We ran r2SCAN+rVV10//rev-vdW-DF2 on the reaction Ti(C6H6)2* → Ti(cyclo[CCHCHCHCHCH])(C6H6)* + H* on Si-terminated C54-TiSi2(111) precovered with 5.5 I per nm² (1.82 nm² surface supercell) (remark: the same calculation in rev-vdW-DF2 missed its lab check on clean surfaces' barriers; the barrier may be too low, as DFT didn't follow the whole path) and found that its forward barrier Ea,fwd, referenced to the adsorbed reactant is 0.98 eV.

We ran HSE06 on r2SCAN+rVV10 geometries on Ti-substituted Pca2₁ HfO2, 12.5% of cation sites ((111) thin film, -2% epitaxial strain, one Hf28Ti4O64 SQS supercell, lowest unconstrained path found for ferroelectric switching of 32 f.u.) (remark: not checked against measurements) and found that its polarization switching barrier is 22.9 meV per formula unit.

We ran r²SCAN on an O atom (bonded to 4 In; 3.72 Å from the defect) at an O vacancy (charge +2; the missing O was bonded to 3 In and 1 Zn; nearest metals Zn at 2.0 Å, In at 2.4 Å, In at 2.5 Å, In at 2.6 Å and In at 3.3 Å) in amorphous In-Zn oxide (In:Zn = 2:1) (remark: not checked against measurements; a learned potential made the glass; without the cell's charged background, about 0.2 eV higher per unit of positive charge; with the core hole its sign may differ) and found that its O 1s XPS binding energy shift (initial-state approximation) referenced to the mean of all O sites in the defect-free film is 0.19 eV and its change in the atom's initial-state O 1s binding energy on introducing the defect is 0.06 eV.

When an O atom (bonded to 1 In and 2 Ga at 1.85 to 2.23 Å) in amorphous In-Ga-O with In:Ga = 1:5 (quenched structure 5, no defects) is calculated with r2SCAN with semicore states (remark: such values missed their lab check; a learned potential made the glass), the C_Q(¹⁷O) is 4.56 MHz.

We ran HSE06 on r2SCAN+rVV10 geometries on Pbcn-phase Hf0.5Zr0.5O2 with Ba and W substituting 6.25% and 6.25% of the cations, respectively (no applied stress, one SQS realization with cell contents Hf14Zr14Ba2W2O64) (remark: not checked against measurements) and found that its total energy difference with respect to the polar Pca2_1 polymorph is -20.2 meV per formula unit.

When the etch step (*O)2SiF2 + Cl2(g) → (*O)SiClF2 + *OCl (Cl2 breaking the Si-O back bond) on amorphous SiO2 with 4.1 F per nm² (at a site where one Si atom starts bonded to F at 1.56, F at 1.58, O at 1.60, O at 1.61 Å, 1.45 nm² cell) is calculated with ωB97M-V//r2SCAN+rVV10 (remark: r2SCAN+rVV10 missed its lab check on barriers; a lower path may exist; one patch of a glass that a learned potential made; one site of one small amorphous model; the surface is metastable, as it has a lower form), the ΔE‡ relative to the adsorbed state is 3.55 eV, the relative energy of the transition state, with the separated reactants as zero is 3.17 eV, the transition-state energy relative to the final state, ETS − EFS is 1.79 eV and the max_(i<j) (Ej − Ei) along the reaction path is 3.55 eV.

When the TiN/o-Hf0.5Zr0.5O2/TiN stack in short circuit ((001)-oriented Pca2_1 film, Ti-terminated (111) electrodes) (thickness 8 cation planes, ordered alloy, rock-salt TiN strained to the film's in-plane lattice, abrupt single-domain, P relative to the cubic fluorite reference, Al in place of the metal of the top interface's first electrode plane, P oriented toward the top interface) is calculated with spin-polarized r2SCAN+rVV10 on geometries relaxed without spin (remark: the same calculation in HSE06 missed its lab check; electrons in the film probably pin an interface's barrier; the film became distorted at an interface), the conduction-band offset from the electrode Fermi level (P away from the interface) is 0.94 eV, the EC − EF at the interface that the polarisation points towards is 0.28 eV, the φBp at the interface where P points from the electrode into the film is 3.66 eV and the Schottky barrier for holes ΦBp (P toward the contact) is 4.32 eV.

We ran GGA-PBEsol on substitutional Mo on the Au site at the 1/2⟨110⟩ 60° dislocation in Au (space group #225) (b = 1/2⟨110⟩, line direction ⟨110⟩, slip plane (111), defect spacing of 8.7 Å along the line) and found that its distance between Mo and its closest neighboring atom in the bulk is 2.84 angstrom, its Lowdin charge of Mo, bulk is -0.16 e and its local magnetic moment of Mo in the bulk host (Hirshfeld partitioning) is 0.86 μB.

We ran HSE on a Fe(Ge) center in argutite (GeO2) (total magnetization (μB): 4 for q = 0, 5 for q = -1, metastable minimum for q = 0) (remark: such energies were too low in their lab check) and found that its vertical emission energy for radiative capture of an electron by the defect in charge state 0 is 1.62 eV, its Franck-Condon photoionization energy for electron release from charge -1 is 3.71 eV, its vertical emission energy for recombination of a valence band hole with the defect in charge state -1 is 0.07 eV and its vertical optical ionization energy, hole to the valence band, initial charge state 0 is 2.15 eV.

When single-layer GaSe stacked on polar single-layer Al2Se3 with the α-In2Se3 structure (1×1 GaSe on the octahedral side of a 1×1 polar layer, the latter strained to match with its dipole pointing away from the interface) is calculated with optB86b-vdW (remark: not checked against measurements), the Ev of GaSe (vacuum level below the polar layer set to zero) is -4.122 eV, the conduction band offset of GaSe relative to the polar layer is 0.920 eV and the E_CBM(GaSe) − E_vac(below the polar layer) is -2.275 eV.

We ran r²SCAN on Mn at the Σ9 symmetric tilt boundary with GB plane (221) and tilt axis [1-10] in bcc Mo (solute on the Mo site 0.8 Å away from the interface plane, boundary area of 0.89 nm² per solute atom) (remark: this method missed its lab check) and found that its E_seg relative to a substitutional site in bulk Mo (negative if bound) is -0.42 eV.

When Ru diffusing interstitially in anatase TiO2 (space group #141) (path: the lowest for long-range travel, charge +4) is calculated with r²SCAN (remark: a rival form or path lies close; the supercell may bias an open shell's anisotropy; not checked against measurements), the activation energy for migration under hydrostatic strain, volume change -1.5% is 1.450 eV, the activation energy for migration under hydrostatic strain, volume change +1.5% is 1.481 eV, the migration energy at +2% biaxial strain in the (001) plane is 1.691 eV, the diffusion barrier for the most favourable orientation under uniaxial [100] loading, strain -1% is 1.379 eV and the diffusion barrier for the most favourable orientation under uniaxial [100] loading, strain +1% is 1.511 eV.